Task: estimate the r²SCAN result for YScAl2N4 (C2/m) (+4.5% biaxial strain in the (001) plane).
Answer: elastic strain energy 35.40 meV per atom and mean in-plane normal stress in the tension-positive convention 11.39 GPa

Task: estimate the mBEEF result for FrYSe2 (R-3m) (+0.8% uniaxial strain along [11-20]).
Answer: elastic strain energy 0.283 meV per atom and uniaxial stress (+ tensile, − compressive) 0.443 GPa

Task: estimate the r2SCAN+D4 result for AgZn2GaSe4 (I-42m) (-1.2% uniaxial strain along [110]).
Answer: elastic strain energy 0.719 meV per atom and uniaxial stress (+ tensile, − compressive) -0.816 GPa

Task: estimate the optB88-vdW result for MoMgN₂ (P6₃/mmc, hexagonal) (under biaxial strain of +2% in the (0001) plane).
Answer: elastic strain energy 15.39 meV per atom and mean in-plane normal stress in the tension-positive convention 12.03 GPa